First-principles data

Ti10Si3B17 in Cmcm, no. 63; GGA-PBEsol; average volume per atom: 9.2 Å3/atom
Zr3AlO in Cmcm; r²SCAN; average volume per atom: 17.2 Å3/atom
Tl4Ti3O8 in P-3m1; r²SCAN; average volume per atom: 18.9 Å3/atom
Pd3Mo3C in C2/m, no. 12; revTPSS; average volume per atom: 13.6 Å3/atom
Cu2SiSeS2 in Cc, no. 9; HSE06; average volume per atom: 19.0 Å3/atom
TaPa2LiO8 in P2, no. 3; r²SCAN; average volume per atom: 12.1 Å3/atom
Mg3As2O8 in P21/c, no. 14; r²SCAN; average volume per atom: 13.2 Å3/atom
ScNiAl in Imma; r²SCAN; average volume per atom: 15.4 Å3/atom